Q: What does vdW-DF-cx give for TaNbSe (space group P4/nmm)?
A: The average volume per atom is 18.3 Å³ per atom.

Q: What does DFT-r2SCAN give for MgPd2 (space group Fd-3m)?
A: The average volume per atom is 16.9 Å³ per atom.

Task: estimate the r2SCAN+rVV10 result for ordered Hg0.6Zn0.4Se0.8S0.2 (space group Imm2).
Answer: average volume per atom 25.5 Å³ per atom

Q: What does r2SCAN+rVV10 give for TaSe3 (tantalum triselenide) (space group P2_1/m)?
A: The average volume per atom is 21.9 Å³ per atom.

Q: What does DFT-r2SCAN give for La2HgO4 (space group C2/m)?
A: The average volume per atom is 17.7 Å³ per atom.

Task: estimate the DFT-r2SCAN result for CdSnSbAs (space group Cc).
Answer: average volume per atom 31.5 Å³ per atom

Q: What does DFT-PBEsol give for V5B6 (space group Cmmm)?
A: The average volume per atom is 8.5 Å³ per atom.

Task: estimate the DFT-PBEsol result for Ti2NbSi (space group Cmcm).
Answer: average volume per atom 15.9 Å³ per atom

Q: What does DFT-r2SCAN give for Dy3Pt7Ge4 (space group C2/m)?
A: The average volume per atom is 17.7 Å³ per atom.

Q: What does DFT-r2SCAN give for Sr2Cu(PO4)2 (space group C2/m)?
A: The average volume per atom is 14.2 Å³ per atom.

Task: estimate the r2SCAN+D4 result for BiSiTe3 (space group P-31m).
Answer: average volume per atom 34.1 Å³ per atom

Q: What does r2SCAN+rVV10 give for Sr3Al2O6 (tristrontium aluminate) (space group P2_1/c)?
A: The average volume per atom is 15.5 Å³ per atom.

Q: What does DFT-r2SCAN give for TiNb3C3 (space group Pm-3m)?
A: The average volume per atom is 12.3 Å³ per atom.

Q: What does r2SCAN+rVV10 give for Hf2N (dihafnium nitride) (space group P4_2/mnm)?
A: The average volume per atom is 15.2 Å³ per atom.

Task: estimate the r2SCAN+rVV10 result for Sn3WO6 (space group C2/c).
Answer: average volume per atom 16.2 Å³ per atom

Task: estimate the DFT-r2SCAN result for WRu2 (space group Cmcm).
Answer: average volume per atom 14.3 Å³ per atom